| Crystal | Space group | System | Method | Remark | Result |
|---|---|---|---|---|---|
| alpha-quartz silica | P3₂21, trigonal | H–Zr complex (Hᵢ–Zr_{Si}), net magnetization 1 μB (q = 0), 0 μB (q = -1), metastable geometry for q = 0 | r²SCAN | one charge is never the lowest (negative U); one vibration describes it poorly; such values missed their lab check | Huang-Rhys parameter for charge state 0, from the relaxed geometry of charge state -1 56; accepting-mode phonon energy ħΩ for charge state 0, along the 0/-1 configuration coordinate 30 meV; Huang-Rhys parameter for charge state -1, from the relaxed geometry of charge state 0 47; accepting-mode phonon energy ħΩ for charge state -1, along the 0/-1 configuration coordinate 56 meV; emission FWHM at 0 K for hole capture in charge state -1 0.63 eV |
| bixbyite In2O3 | Ia-3 | Zn on In's site next to a vacancy of In, on the In site with 6 O neighbours at a mean 2.18 Å and the In site with 6 O neighbours at a mean 2.19 Å, net spin 0 μB at charge -2 and 1 μB at charge -3, in a metastable form at charge -2 | HISS | one charge is never the lowest (negative U); a lower electronic state was found; the pair isn't bound at some charges; one vibration describes it poorly; such values missed their lab check | Huang-Rhys parameter for charge state -2, from the relaxed geometry of charge state -3 53; accepting-mode phonon energy ħΩ for charge state -2, along the -2/-3 configuration coordinate 64 meV; accepting-mode phonon energy ħΩ for charge state -3, along the -2/-3 configuration coordinate 34 meV |
| ordered Hf₀.₅Zr₀.₅O₂ | Pc, monoclinic | H–F complex (Hᵢ–F_{O}), O site, 1 Hf + 2 Zr neighbours at a mean 2.11 Å, net moment 1 μB at charge -1 and 0 μB at charge -2 | r²SCAN | one charge is never the lowest (negative U); one vibration describes it poorly; from an extrapolated curve; such values missed their lab check | Huang-Rhys parameter for charge state -2, from the relaxed geometry of charge state -1 62 |
| alpha-Al2O3 | R-3c | Zn on Al's site next to interstitial H, net spin 0 μB at charge 0 and 1 μB at charge -1, in a metastable form at charge -1 | DD-r2SCAN | one charge is never the lowest (negative U); one vibration describes it poorly; from an extrapolated curve; such values missed their lab check | Huang-Rhys parameter for charge state -1, from the relaxed geometry of charge state 0 75 |
| ZB gallium arsenide | - | native As interstitial (Asᵢ), net magnetization 0 μB (q = +1), 1 μB (q = 0), metastable geometry for q = 0 | HISS | one vibration describes it poorly; such values missed their lab check | Huang-Rhys parameter for charge state +1, from the relaxed geometry of charge state 0 64; accepting-mode phonon energy ħΩ for charge state +1, along the +1/0 configuration coordinate 14 meV; accepting-mode phonon energy ħΩ for charge state 0, along the +1/0 configuration coordinate 14 meV; emission FWHM at 0 K for hole capture in charge state 0 0.07 eV |
| cubic yttrium oxide | - | native O interstitial (Oᵢ), μ_tot(q = +2) = 0 μB, μ_tot(q = +1) = 1 μB | r²SCAN | one vibration describes it poorly; one charge would lose its carrier to a band; from an extrapolated curve; such values missed their lab check | Huang-Rhys parameter for charge state +2, from the relaxed geometry of charge state +1 29 |
| InGaZnO4 | P2/m | Li on Zn's site next to N on O's site, with its cations ordered, on the O site with 2 Ga + 2 Zn neighbours at a mean 2.03 Å, net spin 2 μB at charge +2 and 1 μB at charge +1, in a metastable form at charge +1 | HISS | one charge is never the lowest (negative U); one vibration describes it poorly; such values missed their lab check | Huang-Rhys parameter for charge state +2, from the relaxed geometry of charge state +1 72; accepting-mode phonon energy ħΩ for charge state +2, along the +2/+1 configuration coordinate 21 meV; Huang-Rhys parameter for charge state +1, from the relaxed geometry of charge state +2 49; accepting-mode phonon energy ħΩ for charge state +1, along the +2/+1 configuration coordinate 30 meV; PL band width W(0 K) for electron capture by the +2 state 0.45 eV |
| fluorite calcium fluoride | - | O replacing F (O_{F}), μ_tot(q = +1) = 0 μB, μ_tot(q = 0) = 1 μB | DD-r2SCAN | a lower electronic state was found; one vibration describes it poorly; such values missed their lab check | Huang-Rhys parameter for charge state +1, from the relaxed geometry of charge state 0 53; accepting-mode phonon energy ħΩ for charge state +1, along the +1/0 configuration coordinate 78 meV; Huang-Rhys parameter for charge state 0, from the relaxed geometry of charge state +1 200; accepting-mode phonon energy ħΩ for charge state 0, along the +1/0 configuration coordinate 32 meV; PL band width W(0 K) for electron capture by the +1 state 1.47 eV |
| m-zirconia | - | N in an interstitial position (Nᵢ), μ_tot(q = -1) = 0 μB, μ_tot(q = -2) = 1 μB | DD-r2SCAN | a lower electronic state was found; one charge is never the lowest (negative U); one vibration describes it poorly; such values missed their lab check | Huang-Rhys parameter for charge state -1, from the relaxed geometry of charge state -2 74; accepting-mode phonon energy ħΩ for charge state -1, along the -1/-2 configuration coordinate 43 meV; accepting-mode phonon energy ħΩ for charge state -2, along the -1/-2 configuration coordinate 33 meV |
| MgO | Fm-3m | B on Mg's site, net spin 1 μB at charge 0 and 0 μB at charge -1 | r²SCAN | one vibration describes it poorly; such values missed their lab check | Huang-Rhys parameter for charge state 0, from the relaxed geometry of charge state -1 35; accepting-mode phonon energy ħΩ for charge state 0, along the 0/-1 configuration coordinate 73 meV; accepting-mode phonon energy ħΩ for charge state -1, along the 0/-1 configuration coordinate 48 meV; emission FWHM at 0 K for hole capture in charge state -1 0.56 eV |
| beta-gallium oxide | - | P replacing O (P_{O}), on the O site with 4 Ga neighbours at a mean 2.01 Å, and after taking an electron on the O site with 3 Ga neighbours at a mean 1.87 Å, net spin 0 μB at charge +7 and 1 μB at charge +6 | HISS | it has rearranged away from the named sites; the same atoms are lower as another defect; one charge is never the lowest (negative U); an unsure charge correction; one vibration describes it poorly; from an extrapolated curve; such values missed their lab check | Huang-Rhys parameter for charge state +6, from the relaxed geometry of charge state +7 92 |
| polar orthorhombic hafnium oxide | Pca2₁, orthorhombic | N replacing O (N_{O}), 3-fold Hf-coordinated O site, mean distance 2.10 Å, total magnetic moment 0 μB for q = +3 and 1 μB for q = +2 | HISS | it has rearranged away from the named sites; a lower electronic state was found; one vibration describes it poorly; such values missed their lab check | Huang-Rhys parameter for charge state +3, from the relaxed geometry of charge state +2 35; accepting-mode phonon energy ħΩ for charge state +3, along the +3/+2 configuration coordinate 78 meV; Huang-Rhys parameter for charge state +2, from the relaxed geometry of charge state +3 110; accepting-mode phonon energy ħΩ for charge state +2, along the +3/+2 configuration coordinate 36 meV |